Computed values

Ta$_3$Nb$_3$As$_3$Sb$_2$P (C2, #5), biaxial ε$_∥$ = -1.5%, (001) plane; r²SCAN+SOC; V/N: 18.0 Å3/atom
Na$_3$H$_2$At (I4/mmm, #139), biaxial ε$_∥$ = +1%, (001) plane; rev-vdW-DF2; V/N: 21.9 Å3/atom
MgCd$_2$S$_3$ (P-3m1, #164), biaxial ε$_∥$ = -1.5%, (0001) plane; r²SCAN+D4; V/N: 18.9 Å3/atom
BePb$_3$S$_4$ (C2/m, #12); hybrid DFT (HSE06); V/N: 26.4 Å3/atom
AgRu2 (P63/mmc); HSEsol; V/N: 14.4 Å3/atom
CdInGaSnAs$_4$ (I-4, #82); rev-vdW-DF2; V/N: 28.1 Å3/atom
Cs$_4$Pt$_2$S$_2$TeSe (Cm, #8); DFT-LDA; V/N: 29.7 Å3/atom
Cd3Pt4In (I4/mmm); DFT (PBEsol); V/N: 16.8 Å3/atom
SnC (P4$_2$/mnm, #136); SevenNet-l3i5 (machine-learned potential); V/N: 16.7 Å3/atom
MgHg$_2$ZnTe$_4$ (P3m1, #156); hybrid DFT (HSE06); V/N: 33.4 Å3/atom
LuScAs$_2$O$_8$ (I-4, #82); MACE-MPA-0 (machine-learned potential); V/N: 11.2 Å3/atom
InGa$_3$AsSb$_3$ (Cm, #8), at p = 3 GPa; DFT (r2SCAN); V/N: 22.3 Å3/atom